{"compound": "ordered In0.875Ga0.125P0.875Sb0.125", "space_group": "Cm", "system": "neutral phosphorus self-interstitial (P_i), 32-atom simulation cell, with respect to the elemental phases", "method": "r2SCAN-L", "remark": "doubtful: it includes the strain energy of another functional's geometry", "E_f [eV]": 2.4}
{"compound": "CaHOF", "space_group": "Pmn21", "system": "(0 1 0) surface plane, thickness t = 11.1 Å", "method": "HSE06", "electron affinity (EA) [eV]": 1.3}
{"compound": "AgCu5", "space_group": "Cmmm", "method": "r2SCAN", "lattice parameter a [Å]": 3.661, "unit-cell parameter b [Å]": 10.97, "c-axis lattice parameter [Å]": 3.718}
{"compound": "FeCoPt6Ni6", "space_group": "Cm", "method": "r2SCAN", "mean atomic volume [Å^3/atom]": 13}
{"compound": "HfMnPd6", "space_group": "P63/mmc", "method": "PBEsol", "electronic DOS in a window of about ±0.4 eV centered on the Fermi energy [states/eV per atom]": 0.681, "near-E_F spin polarization [%]": 15.53, "maximum local spin moment [Bohr magnetons]": 3.849}
{"compound": "Sr3YZn4", "space_group": "P4/mmm", "method": "AM05", "electronic DOS in a window of about ±0.4 eV centered on the Fermi energy [states/eV per atom]": 0.664}
{"compound": "Ru4Al3B2", "space_group": "P4/mmm", "system": "neutral carbon interstitial (C_i), 36-atom simulation cell, with respect to the elemental phases", "method": "HSE06", "remark": "doubtful: it includes the strain energy of another functional's geometry", "E_f [eV]": 2.8}
{"compound": "Ti2NbZn", "space_group": "I4/mmm", "system": "(1 0 0) surface plane, thickness t = 7.9 Å", "method": "TM", "E_vac − E_F [eV]": 4.2}